Calculated properties

Compound  Case  Functional  Remark  Result
amorphous Al2O3 with 7.2 OH per nm²  reaction O-H* + GaMe3 → O-GaMe2* + CH4 (GaMe3 = trimethylgallium), 1.11 nm² cell  r2SCAN+rVV10  this method missed its lab check on barriers; includes a surface proton's move; one patch of a glass that a learned potential made; the slab has a lower form  E$_{TS}$ − E$_{IS}$, with the adsorbed state as initial state (IS) 0.45 eV
a-WO$_3$ with 4.1 OH/nm² (W native oxide model)  reaction Ru(dmbd)(CO)3 → Ru(dmbd)(CO)2* + CO (Ru(dmbd)(CO)3 = tricarbonyl(2,3-dimethylbutadiene)ruthenium), in-plane cell area 1.46 nm²  optB88-vdW//r2SCAN+rVV10  r2SCAN+rVV10 missed its lab check on barriers; a lower path may exist; one patch of a glass that a learned potential made  E$_{TS}$ − E$_{IS}$, with the adsorbed state as initial state (IS) 1.54 eV; saddle-point energy relative to the isolated reactants 0.54 eV